formula & space group & system & theory & remark & result \\
\hline
amorphous HfO2 on amorphous In2O3 & - & In atom (bonded to 5 O at 2.08 to 2.19 Å; 2.3 Å from the defect's centre; 1.3 Å into the amorphous In2O3 from the interface) at an O vacancy (charge +2; 2.6 Å into the amorphous In2O3 from the interface) in a stack & r²SCAN ΔSCF on HSE06 geometries & atoms' shifts narrowly missed their lab check; one small model of the interface; includes a wider rearrangement of the stack & core-level In 3d binding-energy shift (relative to the same atom without the defect) 0.55 eV \\
zinc-blende CdTe & F-43m & vacancy of Cd next to a vacancy of Te, in its lowest form at each charge & HSE06 hybrid DFT & not checked against measurements & lowest principal value of the elastic dipole (positive if it expands the crystal) (charge +2, Fermi level at the valence band top) 4.9 eV; middle principal value of the elastic dipole (positive if it expands the crystal) (charge +2, Fermi level at the valence band top) 6.7 eV; highest principal value of the elastic dipole (positive if it expands the crystal) (charge +2, Fermi level at the valence band top) 9.8 eV \\
zinc-blende ZnTe & - & $\mathrm{V_{Te}}$ defect, net spin moment: 1 μB for charge +1, 0 μB for charge 0 & HSE06 + one-dimensional multiphonon theory & one charge is never the lowest (negative U); one vibration describes it poorly; from an extrapolated curve; such values missed their lab check badly, and real capture can be far faster & direct multiphonon capture cross-section at 300 K (hole capture at charge 0) 4.3e-15 cm²; direct multiphonon capture cross-section at 150 K (hole capture at charge 0) 2.4e-15 cm²; direct multiphonon capture cross-section at 450 K (hole capture at charge 0) 4.6e-15 cm²; direct multiphonon capture coefficient at 300 K (hole capture at charge 0) 5.9e-08 cm³/s; activation energy of the capture cross-section near 300 K (hole capture at charge 0) 0.01 eV \\
alpha-aluminum oxide & R$\bar{3}$c, No. 167 & $\mathrm{Be_{Al}}$ defect, net spin moment: 2 μB for charge +1, 1 μB for charge 0 & HSE06 hybrid DFT & such energies were too low in their lab check & vertical emission energy if radiative (electron capture at charge +1) 6.01 eV; vertical photoionization energy (hole release from charge +1) 2.10 eV \\
amorphous Ga-Zn-O with Ga:Zn = 2:1 & - & O atom (bonded to 1 Ga and 2 Zn; 3.93 Å from the defect) at interstitial H (charge -1; as H on metal; nearest metals Ga at 1.6 Å, Zn at 2.1 Å, Zn at 2.8 Å, Ga at 2.9 Å and Zn at 3.5 Å) & r2SCAN meta-GGA & such values missed their lab check; a learned potential made the glass; usually not the lowest form at this charge; includes a lasting rearrangement of the glass & quadrupole coupling C_Q of ¹⁷O 5.44 MHz; field-gradient asymmetry η 0.45 \\
AlN(10$\bar{1}$0) with NH$_2$ on all top-layer Al sites and H on all top-layer N sites, one per site & - & recoil ejection of Al(NH2) from the surface, Al(NH$_2$) launched as a whole with 17.25 eV along the outward normal, its Al having 3 bonds to surface N and lying 2.49 Å below the outermost atom, 0.93 nm² surface cell, T = 0 K, single trajectory & r²SCAN molecular dynamics & - & gain in potential energy (at 6.17 fs) 1.59 eV; gain in potential energy (at 12.6 fs) 4.33 eV; gain in potential energy (at 19.36 fs) 6.95 eV; gain in potential energy (at 28.2 fs) 9.02 eV; gain in potential energy (at 37.2 fs) 10.02 eV; gain in potential energy (at 49.2 fs) 11.61 eV \\
F-terminated monoclinic HfO$_2$(001) (7.6 bridging F/nm²) & - & surface Hf atom (bonded to 4 O and 2 F, and to O of the adsorbate; 1.0 Å below the adsorbate-free surface's top heavy atom) beside intact adsorbed acetic acid, at a coverage of 0.95/nm² & PBEsol ΔSCF on r²SCAN+rVV10 geometries & its lab check passed, but had no case like this; one of several forms of this termination; the surface is metastable, as it has a lower form; less sure for a transition metal in a compound & core-level Hf 4f7/2 binding-energy shift (relative to the substrate's own line) 0.28 eV \\
a-SiO$_2$ surface at a coverage of 4.1 OH/nm² & - & band of the antisymmetric Hf-O stretch of OH bonded to Hf (mixed with the motion of the slab's own bonds; one mode per cell) at the reacting site before the step O-H* + O-Hf(OH)3* → (O)2Hf(OH)2* + H2O (earlier: HfCl4 binds at O-H and loses Cl as HCl, then H2O replaces the grafted group's Cl with OH, releasing HCl (three times)), cell area 1.5 nm² & r²SCAN+rVV10 & one small patch, and a learned potential made the glass; less sure, as it couples to atoms that were held & share of the named motion in the band 51 % \\
EtOH adsorbed on Ge(100)-(2×1), with one SH and one H on each dimer, and every SH on the same side of the row & - & non-dissociative adsorption, θ = 0.78 nm⁻² & r²SCAN+rVV10 in VASP & not checked against measurements & adsorption energy (negative if bound) -0.57 eV \\
amorphous Ga-Zn oxide (Ga:Zn = 1:5) & - & O atom (bonded to 1 Ga and 2 Zn at 1.83 to 2.00 Å), defect-free, quenched sample 7 & LAK on r²SCAN geometries & such values missed their lab check; a learned potential made the glass & quadrupole coupling C_Q of ¹⁷O -1.75 MHz \\
clean rutile SnO$_2$(110) & - & ordered monolayer of the phosphonic acid C7H9O3P (R-PO(OH)2 → RPO3H* + H*, R = benzyl, H* on a surface anion), molecular coverage 3.11 nm⁻², 2 per periodic cell & BEEF-vdW on rev-vdW-DF2 geometries & not checked against measurements; sensitive to the slab's thickness; a proton has passed between the heads, so the equation gives their average form & reaction energy per molecule (from the uncoated surface and the gas, negative if favourable) -2.94 eV \\
H$_2$O$_2$/HF oxidation of the Ge-Ge bond in GeH$_2$(GeH$_3$)-GeH$_3$, a cluster model of germanium, in water & - & microsolvated by 3 additional waters, 1 M etchant with its components preassociated, oxidation in a single step & PBE0-D3(BJ)/SMD//B3LYP-D4 & this method missed its lab check; the change with temperature is unreliable; B3LYP-D4 and ωB97M-V disagree, so the saddle may be misplaced; ωB97M-V's barriers for Ge and SiGe are far above those from measured etch rates & log10 of the Eyring rate per bond in s⁻¹ (80 °C, 1 mol/L of preassociated etchant) -9.4 \\
heavily doped AlP (F-43m) with 1.56% substitution of Al by Si ([Si] = 3.8×10²⁰ cm⁻³) & - & neutral dopants in a periodic supercell, undoped r2SCAN lattice parameters, without SOC & r2SCAN meta-GGA & not checked against measurements & shift of the valence band edge on doping (aligned at the host's cores) -0.012 eV; spectral weight kept by the valence band edge 98 %; share of the valence band edge on Si 0.1 %; shift of the conduction band edge on doping (aligned at the host's cores) -0.037 eV; spectral weight kept by the conduction band edge 98 %; share of the conduction band edge on Si 2.4 % \\
Aurivillius-phase SBT & Cmc2$_1$, No. 36 & $\mathrm{In_{Ta}}$ defect, atoms exchanged with reservoirs of the pure elements & rev-vdW-DF2 with HSE06 band edges & not checked against measurements & formation energy with Fermi level in mid gap 6.74 eV; most stable charge with Fermi level in mid gap -2 e \\
initially bare ZrN(100), after adsorbing 2.4 F per nm² & - & 0.84 nm² cell & r²SCAN+rVV10 & from a provisional projection & mean F-Zr ICOHP (added F bonded to 1 Zr) -6.38 eV; mean F-Zr bond order ICOBI (added F bonded to 1 Zr) 0.78 \\
a single Zn adatom at an A step (with a square microfacet) of Ni(111) & - & - & r²SCAN+rVV10 & this method missed its lab check on barriers & hopping barrier on the upper terrace 0.056 eV; hopping barrier along the step's foot 0.317 eV; barrier for descending the step by a hop, from its upper edge 0.287 eV; Ehrlich-Schwoebel barrier by a hop (descent saddle less terrace saddle) 0.288 eV; barrier for descending the step by exchange, from its upper edge 0.601 eV; Ehrlich-Schwoebel barrier by exchange (descent saddle less terrace saddle) 0.601 eV \\
substitutional C on an O site with added H near the amorphous Al$_2$O$_3$/amorphous InGaZnO$_4$ interface & - & a-InGaZnO$_4$ side of interface 2, d = 0.1 Å & r2SCAN meta-GGA & one site in one model; a metastable level in HSE06; the glass itself may hold the carrier; the passivant doesn't stay bonded at the defect; an unsure charge correction; its depth differs with its charge; the same calculation in HSE06 missed its lab check & transition level above valence band of amorphous InGaZnO4 (+2/+1) 1.18 eV \\
gas-phase oxidative addition of CH$_4$ to Co(CH$_2$CHCH$_2$)(CO)$_2$ to form CoH(CH$_2$CHCH$_2$)(CH$_3$)(CO)$_2$ & - & - & PW6B95-D3(BJ)//ωB97X-D3(BJ) & the same calculation in ωB97M-V missed its lab check on transition metals' reaction enthalpies; a species has a lower, rearranged form; the path may end in a higher isomer of the product & reaction enthalpy at 298 K 123.2 kJ/mol \\
amorphous In-Ga-O with In:Ga = 1:1 & - & In atom (bonded to 5 O at 2.09 to 2.19 Å), defect-free, melt-quenched sample 7 & r²SCAN with semicore states & such values missed their lab check, which had only other elements; a learned potential made the glass & quadrupole coupling C_Q of ¹¹⁵In 267 MHz \\
Ti$_3$SiC$_2$ (titanium silicocarbide) & P6$_3$/mmc, No. 194 & $\mathrm{Ge_{Ti}}$ defect, lowest-energy inequivalent site & PBEsol on r²SCAN geometries & not checked against measurements & solution energy (against bulk Ge and bulk Ti) 4.59 eV \\
Zr at the coincidence interface of Mo(110) with two sheets of graphene & - & energetically most stable site, solute density 1 per 1.12 nm², commensurate at 16:22 surface cells, rotated through 6.2°, graphene lattice strained by -0.1% and -2.6% & r²SCAN+rVV10 & an idealized interface, with no sites tried inside the graphene & shortest Zr-C distance from the solute 2.52 Å; shortest Zr-Mo distance from the solute 2.84 Å; Bader charge of the Zr solute 1.33 e; Hirshfeld magnetic moment of the Zr solute 0.00 μB; Voronoi volume of the Zr solute 16.7 Å³ \\
oxidation of the Si–H bond in the silicon cluster model Si(SiH$_3$)(OH)$_2$–H by ClO⁻ in aqueous solution & - & 3 more waters included explicitly, 1 mol dm⁻³ etchant, oxidation proceeds stepwise & DLPNO-CCSD(T)/CBS//B3LYP-D4 plus ωB97M-V/SMD solvation & this method missed its lab check; the change with temperature is unreliable; only the oxidant's O transfer was searched, and its Cl transfer may be much faster & log10 of the Eyring rate per bond in s⁻¹ (80 °C, 1 mol/L of etchant) 1.8 \\
V_Si + 4 H near the SiO$_2$/Si$_{0.75}$Ge$_{0.25}$(001) interface, Si$_{0.75}$Ge$_{0.25}$ strained to the Si lattice & - & z = 3.5 Å into Si$_{0.75}$Ge$_{0.25}$, with z = 0 at interface 1 & HSE06 hybrid DFT & one site in one model; a nearby site is lower; a lower state of another sort isn't counted; not checked against measurements & binding energy (positive if bound) relative to 4 separate atoms of interstitial H 8.3 Å into the Si0.75Ge0.25 (Fermi level at the CBM of Si0.75Ge0.25) 6.63 eV \\
(0001) slab in vacuum with 7 cation layers cleaved from bulk wurtzite GaN (space group P6_3mc) & - & p(2×2), +P face capped with 3 OH⁻ and −P face with 3 H⁺, 1 Y on Ga sites per 35 Å², dopants in the top cation layer of the +P face & one-shot HSE06 on r²SCAN+rVV10 orbitals and geometries & the same calculation in r2SCAN+rVV10 missed its lab check & segregation energy from the film's middle (negative if favorable) -3.664 eV per Y \\